First-principles data

Within r2SCAN, substitutional calcium on the tungsten site (Ca_W) in Ba2WO5 in Pnma, #62 (1-in-4 replacement) is found to have a net spin moment of the cell of 2 μB and a largest spin moment on one atom of 0.601 μB.
Li3Ta3O8N in P1 (far pair) was studied in PBEsol, where its net spin moment of the cell equals 2 μB and its largest spin moment on one atom equals 1.260 μB.
Substitutional lead on the tellurium site (Pb_Te) (6-fold site) in Te4O9 in R-3, #148 (1-in-8 replacement) was studied in LDA (remark: doubtful: the moment doesn't fit the electron count, so bands are partly filled on this k-mesh), where its net spin moment of the cell equals 0.666 μB and its largest spin moment on one atom equals 0.040 μB.
Within rVV10, substitutional phosphorus on the sulfur site (P_S) (site 2 of 4) in Nb2MoVS8 in P-6m2, #187 (1-in-24 replacement) (remark: doubtful) is found to have a net spin moment of the cell of 3.491 μB.
Within r2SCAN, V substituting for Ti (site 1 of 4) in Ti4Pt4Ge3Si in R3m (1 in 12) is found to have a net spin moment of the cell of 1 μB and a largest spin moment on one atom of 1.341 μB.
H substituting for O (site 1 of 3) in θ-Al2O3 in C2/m (8.33% H) was studied in MS1, where its net spin moment of the cell equals 1 μB and its largest spin moment on one atom equals 0.158 μB.
P substituting for S (site 2 of 3) in Ge2S3Se in Cm (5.56% P) was studied in r²SCAN+D3(BJ), where its net spin moment of the cell equals 1 μB and its largest spin moment on one atom equals 0.466 μB.
Within LDA, a neutral vacancy on the oxygen sublattice (V_O) (site 4 of 9) in BaPb2Ti3O9 in Pm, #6 (30-site supercell) (remark: doubtful) is found to have a net spin moment of the cell of 0.457 μB and a largest spin moment on one atom of 0.066 μB.
Within PBEsol+SOC, Re substituting for Se (site 1 of 2) in ε-InSe in P-6m2 (1 in 16) (remark: doubtful: the moment doesn't fit the electron count, so bands are partly filled on this k-mesh) is found to have a net spin moment of the cell of 2.843 μB, a largest spin moment on one atom of 2.263 μB and a largest orbital moment on one atom, in size of 0.383 μB.
O substituting for F in CrNiF6 in R-3 (1 in 24) was studied in r2SCAN, where its net spin moment of the cell equals 1 μB and its largest spin moment on one atom equals 1.822 μB.
Within r²SCAN+rVV10, Au substituting for Ni in Ni2GeO4 in Fd-3m (1 in 8) (remark: doubtful: the moment doesn't fit the electron count, so bands are partly filled on this k-mesh) is found to have a net spin moment of the cell of 14.88 μB and a largest spin moment on one atom of 1.683 μB.
Within r2SCAN, Al substituting for Sn in WSnO4 in P213 (1 in 4) is found to have a net spin moment of the cell of 1 μB and a largest spin moment on one atom of 0.228 μB.
Within PBEsol+D3, substitutional bismuth on the tin site (Bi_Sn) in SnGaF5 in C2/c, #15 (25% Bi doping) is found to have a net spin moment of the cell of 1 μB and a largest spin moment on one atom of 0.557 μB.
A neutral thallium interstitial (Tl_i) in Fr2ScTlBr6 in Fm-3m, #225 (30-site supercell) was studied in PBEsol, where its net spin moment of the cell equals 1 μB and its largest spin moment on one atom equals 0.201 μB.
Within PBEsol, a neutral Ba interstitial in BaHAt in P4/nmm (24-atom cell) (remark: doubtful: the moment doesn't fit the electron count, so bands are partly filled on this k-mesh) is found to have a net spin moment of the cell of 0.779 μB and a largest spin moment on one atom of 0.132 μB.
Within r²SCAN+rVV10, substitutional tin on the arsenic site (Sn_As) in Na3AlAs2 in Ibam, #72 (1-in-16 replacement) is found to have a net spin moment of the cell of 1 μB and a largest spin moment on one atom of 0.244 μB.